Calculated properties

HSE06 on r²SCAN+rVV10 geometries run on Pca2₁ ZrO2 with 3.12% Ca on cation sites, compensated by vacancies on 1.56% of O sites, (001) thin film under -2% biaxial strain, one quasirandom Zr31CaO63 supercell (remark: not checked against measurements) finished: calculated electronic band gap (counting any defect levels) = 5.07 eV
r²SCAN+rVV10 run on antipolar orthorhombic (Pbca) Hf0.5Zr0.5O2 doped with 3.12 cat.% Ca, charge-compensated by oxygen vacancies on 1.56% of the O sites, epitaxially strained to the (001) plane of the polar phase at +2% biaxial strain, in its own lowest-energy orientation, single Zr16Hf15CaO63 SQS finished: effective coordination number around O = 3.4, average length of bonds to O = 2.149 angstrom
r²SCAN+rVV10 run on β-Si3N4(0001) at surface densities of 6.0 F nm⁻² and 6.0 NH nm⁻², etch step (*N)2SiF2 + HF(g) → (*N)SiF3 + *NH (HF breaking the Si-N back bond; once the site has reacted with 1 HF; the site also has a dative bond to *NH2), periodic slab with a lateral area of 1.50 nm² finished: change in zero-point energy from the separated reactants to the transition state = 0.00 eV
r²SCAN molecular dynamics run on initially bare TiN(100), then modified (N replaced by 2 O: 5.6 per nm²), recoil ejection of O from the surface, O bonded to 2 Ti atoms of the slab and 0.02 Å lower than the highest atom, initial velocity along the outward normal, 0.71 nm² supercell, T = 0 K (remark: not checked against measurements) finished: threshold recoil energy = 11.6 eV, ratio of the recoil energy threshold to the removal energy with atoms held fixed = 1.40
r²SCAN+rVV10 run on amorphous SiO2 with 4.1 OH per nm², band of the rock of CH3 bonded to N (mixed with the antisymmetric N-C stretch of CH3 bonded to N; the 4th highest in wavenumber of 4 such; one mode per cell) at the reacting site before the step O-H* + O-SiMe2(NMe2)* → (O)2SiMe2* + HNMe2 (earlier: SiMe2(NMe2)2 binds at O-H and loses NMe2 as HNMe2), 1.5 nm² cell (remark: one small patch, and a learned potential made the glass) finished: portion of the band attributable to the stated motion = 64 %
rev-vdW-DF2 run on SiCl adlayer on the Si-terminated WSi2(112) surface (tetragonal phase), simulation cell of 1.24 nm² in the surface plane (remark: the surface itself rearranges) finished: WF at 6.4 per nm² = 5.47 eV, average Bader charge per adsorbate at a coverage of 6.4 nm⁻² = -0.07 e, WF at 10.5 per nm² = 5.68 eV, average Bader charge per adsorbate at a coverage of 10.5 nm⁻² = -0.01 e
TASK on r²SCAN+rVV10 geometries run on tetragonal (P4mm) PbTiO3(001) sandwiched between short-circuited Pt(001) electrodes, 16 cation planes thick, ending in TiO2 below and PbO above, fcc Pt strained to fit the film, abrupt single-domain model, polarized toward the top interface (remark: not checked against measurements) finished: out-of-plane electric field in the film (negative when opposite to the polarization) = -0.4 MV/cm
RPBE run on an N dangling bond (backed by two Si) near the interface of nitrided SiO2 on Si0.75Ge0.25(110) strained to Si, 0.3 Å into the amorphous SiO2 from interface 2, total charge 0, reaction: N-H → bare N + H in a nearby bond (remark: one path at one site in one model; the bonds that change differ from those named; not checked against measurements) finished: forward activation energy = 2.91 eV, back-reaction barrier, Eb,rev = 2.31 eV, reaction energy, ΔE = 0.60 eV
HSE run on GaN, point defect Au_{Ga}, lowest-energy configuration for each charge state (remark: a doubtful electronic state; it may have changed its form; not checked against measurements) finished: ΔE_form (-2% biaxial strain, (001) plane, q = -1, EF at VBM) = 128 meV
transition-state theory on CCSD(T)//PBE0-D3(BJ) run on gas-phase reaction Ti(NiPr2)(OMe)3 → Ti(NHiPr)(OMe)3 + propene (remark: not checked against measurements) finished: log10 of the high-pressure-limit unimolecular rate constant k∞ in s⁻¹ at 200 °C = -18.6, log10 of the high-pressure-limit unimolecular rate constant k∞ in s⁻¹ at 300 °C = -13.1, log10 of the high-pressure-limit unimolecular rate constant k∞ in s⁻¹ at 400 °C = -9.2
r²SCAN run on Cu2O in Pn-3m, Pt on Cu's site finished: Pt–O nearest-neighbour bond length for charge +1 = 2.04 angstrom, off-centre displacement of the Pt atom at charge +1 = 0.01 angstrom, Pt–O nearest-neighbour bond length for charge 0 = 2.05 angstrom, off-centre displacement of the Pt atom at charge 0 = 0.01 angstrom, Pt–O nearest-neighbour bond length for charge -1 = 2.05 angstrom, off-centre displacement of the Pt atom at charge -1 = 0.01 angstrom
r²SCAN run on amorphous InGaZnO4, Zn atom (bonded to 4 O at 1.92 to 2.04 Å), defect-free, quenched sample 3 (remark: such values missed their lab check; a learned potential made the glass) finished: zinc-67 quadrupolar coupling C_Q = 17.7 MHz, electric field gradient asymmetry parameter = 0.20